Calculated properties

Task: estimate the MGGAC result for a (001) slab of K2IrCl2Br4 (C2/m) (11.7 Å thick).
Answer: electron affinity χ 6.2 eV

Q: What does HSE06 hybrid DFT give for the (11-20) surface of C40 TaSi2 (P6422) (3.2 Å film)?
A: The theoretical E_gap is 0.0 eV.
As measured, bulk TaSi2 (P6222) has a band gap of 0 eV (a metal, no gap).

Q: What does r2SCAN+D3(BJ)+SOC give for the (110) surface of Y2PtAl (P4/mmm) (7.5 Å film)?
A: The surface formation energy is 1.5 J m⁻².

Task: estimate the r2SCAN meta-GGA result for a (100) slab of BaAgCuSb2 (P4/nmm) (9.4 Å thick).
Answer: surface formation energy 0.6 J m⁻²

Q: What does r2SCAN meta-GGA give for In2Ga6As5Sb3 (P3m1)?
A: The a is 4.188 angstrom and the cell parameter along the c axis is 27.88 angstrom.

Q: What does GGA-PBEsol give for the neutral zirconium vacancy (VZr) in MgZrPdCu (F-43m) (32-site supercell)?
A: The density of electronic states g(E) within roughly 0.4 eV on either side of the Fermi level is 0.649 states/eV per atom.

Q: What does r2SCAN+rVV10 give for Zr2RuOsFe2Sn2 (P-42m)?
A: The cell volume per atom is 16 Å^3/atom.

Q: What does r2SCAN meta-GGA give for a (001) slab of Ta2TiO6 (P4_2/mnm) (4.4 Å thick)?
A: The theoretical E_gap is 1.4 eV.

Q: What does PBEsol+DMFT give for arsenic incorporated on the selenium sublattice (AsSe) (site 1 of 4) in W2CrSe4Te2 (P3m1) (1/16 substitution)?
A: The largest local d moment surviving at long times in the paramagnet is 3.083 μB and the largest instantaneous d-electron local moment is 3.391 μB.

Q: What does vdW-DF2 give for AgCuNiSn (P2_1/m)?
A: The density of electronic states g(E) within roughly 0.2 eV on either side of the Fermi level is 0.398 states/eV per atom.

Task: estimate the r2SCAN+rVV10 result for Ga substituting for S (site 3 of 8) in AsS2 (P21) (1 in 16).
Answer: net magnetic moment of the simulation cell (spin only) 1 μB and maximum local spin moment 0.095 μB

Task: estimate the HSE06 hybrid DFT result for RbTl3Ta2S2Br10 (Pmm2) (remark: doubtful: it includes the strain energy of another functional's geometry).
Answer: alloy formation enthalpy from the I4mm parent compounds Tl2TaSBr5 and Rb2TaSBr5 -0.052 meV per atom

Task: estimate the HSE06 hybrid DFT result for gallium incorporated on the zinc sublattice (GaZn) in B2 ScZn (1/16 substitution).
Answer: density of electronic states g(E) within roughly 0.4 eV on either side of the Fermi level 0.562 states/eV per atom

Task: estimate the MACE-MPA-0 (machine-learned potential) result for HfTiMo2N2 (Imma).
Answer: transverse sound velocity vt of the polycrystalline aggregate 3.347 km/s and ΘD (elastic) 480.0 K

Q: What does OFR2 give for Zr3TiSe8 (P-3m1) (remark: doubtful: it includes the strain energy of another functional's geometry)?
A: The formation energy is -1.4 eV atom⁻¹.

Task: estimate the vdW-DF3-opt2 result for a (10-10) slab of NaICl2 (P6_3/mmc) (11.4 Å thick) (remark: doubtful: it includes the strain energy of another functional's geometry).
Answer: surface formation energy 0.2 J m⁻²

Task: estimate the r2SCAN+SOC result for Zr5Sb3As (P6_3/mcm).
Answer: density of electronic states g(E) within roughly 0.4 eV on either side of the Fermi level 0.528 states/eV per atom

Task: estimate the GGA-PBEsol result for a (11-20) slab of BaRhBiO6 (P312) (8.1 Å thick).
Answer: magnetization M 0.1 μB per atom

Task: estimate the r2SCAN meta-GGA result for the neutral indium vacancy (VIn) (site 3 of 4) in In6N5As (Cm) (36-site supercell).
Answer: largest atomic shift in the host crystal 3.269 angstrom

Task: estimate the DFT-LDA result for a (100) slab of Rh3Al (I4/mmm) (3.8 Å thick).
Answer: theoretical E_gap 0.0 eV

Q: What does r2SCAN meta-GGA give for Ca6Pd5Ag (Cmmm)?
A: The cell volume per atom is 22 Å^3/atom.

Task: estimate the r2SCAN meta-GGA result for a (100) slab of Cd3S2Te (Imm2) (8.5 Å thick).
Answer: surface formation energy 0.3 J m⁻²

Task: estimate the r2SCAN meta-GGA result for a neutral zirconium-on-hafnium antisite (ZrHf) in Hf2Zr2C3 (P-1) (28-atom supercell, elemental reference states).
Answer: formation energy 0.1 eV

Task: estimate the LAK result for Li2IrBr6 (P-31m).
Answer: density of electronic states g(E) within roughly 0.4 eV on either side of the Fermi level 0.326 states/eV per atom, degree of spin polarisation around EF -58.07 % and maximum local spin moment 0.671 μB